Simulation summary

a short-circuited W(110)/Hf₀.₅Zr₀.₅O₂(001)/W(110) capacitor with a polar Pca2_1 film (8 cation planes thick, ordered alloy, bcc W strained to fit the film, abrupt single-domain model, polarization counted from cubic fluorite, with 1/2 F added for each outermost cation at its top interface, at the top electrode) was studied in r2SCAN+rVV10 (remark: this method missed its lab check; includes any change in the interface's bonding), where its change in the electron barrier on polarization switching (pointing away from the electrode minus toward it) equals -0.78 eV and its effective screening length equals -0.056 Å.
a shorted Hf₀.₅Zr₀.₅O₂-based FeCAP (Pca21 phase, (111) orientation) with Pt(111) electrodes (6 cation planes thick, ordered alloy, fcc Pt strained to fit the film, abrupt single-domain model, polarization counted from cubic fluorite, with 1 O removed for each outermost cation at its top interface, at the bottom electrode) was studied in PBEsol on r2SCAN+rVV10 geometries (remark: the same calculation in r2SCAN+rVV10 missed its lab check; an electrode reconstructed; includes any change in the interface's bonding), where its change in the electron barrier on polarization switching (pointing away from the electrode minus toward it) equals -0.17 eV.
Within TASK on r2SCAN+rVV10 geometries, a ferroelectric o-phase (Pca21) Hf₀.₅Zr₀.₅O₂ (001) layer between two grounded Ti-terminated TiN (111) contacts (8 cation planes thick, ordered alloy, rock-salt TiN strained to fit the film, abrupt single-domain model, polarization counted from cubic fluorite, with Hf in place of all the outermost cations at its top interface, at the top electrode) (remark: the same calculation in r2SCAN+rVV10 missed its lab check; includes any change in the interface's bonding) is found to have a change in the electron barrier on polarization switching (pointing away from the electrode minus toward it) of -0.16 eV.
Within TASK on r2SCAN+rVV10 geometries, a short-circuited Mo(110)/Hf₀.₅Zr₀.₅O₂(001)/Mo(110) capacitor with a polar Pca2_1 film (8 cation planes thick, ordered alloy, bcc Mo strained to fit the film, abrupt single-domain model, polarization counted from cubic fluorite, with 1/6 O removed for each outermost cation at its top interface, at the bottom electrode) (remark: the same calculation in r2SCAN+rVV10 missed its lab check; includes any change in the interface's bonding) is found to have a change in the electron barrier on polarization switching (pointing away from the electrode minus toward it) of 0.07 eV.